DFT results

Crystal, Symmetry, System, Functional, Result, experimental value
CoNbGe2 (cobalt niobium germanide), #129, "(101) slab, 13.5 Å film", hybrid DFT (HSE06), work function Φ 4.75 eV, -
MgO, P63mc, "(10-10) surface, 11.3 Å film", HSE03, electron affinity (EA) 2.66 eV, MgO (Fm-3m): electron affinity 1 eV
TiTaV2O6, R3, "Mo substituting for V (site 1 of 2), 1 in 8", rMS-RPBEl, near-EF spin polarization -15.75 %; M_tot per cell 19 Bohr magnetons; maximum spin magnetic moment on a single atom 2.408 Bohr magnetons, -
LiTl2TiCl6, P-3m1, "(10-10) surface, 11.9 Å film", DFT (PBEsol), work function Φ 4.06 eV, -
Zr3TiMoC5, Cm, "neutral C vacancy (site 2 of 5), 30-atom cell", DFT (r2SCAN), average DOS within approximately ±0.4 eV of the Fermi level 0.311 states/eV per atom, -
YSbS3, P21/m, "(010) surface, 6.1 Å film", HISS, calculated E_gap 2.14 eV, -
Ba4SbS2, #63, "(010) slab, 14.6 Å film", DFT (PBEsol), work function Φ 2.15 eV, -
Ga8P6AsSb, #38, -, PET-MAD-S 1.6+D3(BJ) (machine-learned potential), B0 74 GPa, -
Sc4Al3N7 (scandium aluminum nitride), #8, "sulfur on the nitrogen site (site 4 of 7), 1 in 21", MACE-MPA-0 (machine-learned potential), substitutional energy 1.72 eV, -
HfTiS2Se2, #6, -, rVV10, formation energy from the elements -1.35 eV per atom, -
Cs2TiClBr5, #107, "(100) slab, 11.2 Å film", DFT (LDA), electron affinity (EA) 5.17 eV, -
intermetallic W3Al, #223, "indium on the aluminum site, 1 in 8", DFT (PBEsol), substitutional energy 1.74 eV, -
intermetallic RuCd6, #225, -, PET-OMat-S (machine-learned potential), Voigt–Reuss–Hill shear modulus 31.46 GPa; E_Hill 82.90 GPa; elastic constant C11 101.8 GPa; elastic constant C12 62.74 GPa; elastic constant C44 43.31 GPa; highest zone-center phonon frequency of the computed cell 183.1 cm-1, -
GaAlP2, P3m1, "Si substituting for P (site 5 of 8), 1 in 24", DFT (r2SCAN), unit-cell edge length a 3.853 Å; c-axis length 25.49 Å; average of the 4 shortest interatomic distances from the doping site 2.386 Å; relative variation of the volume per atom 0.354 %, -
Na2LiCoH6 (sodium lithium cobalt hydride), #225, -, SevenNet-l3i5 (machine-learned potential), cell volume per atom 8.8 Å^3/atom, -
intermetallic Sr3Cu2Ga7, #12, "manganese on the copper site, 1 in 6", DFT (PBEsol), substitutional energy 0.67 eV, -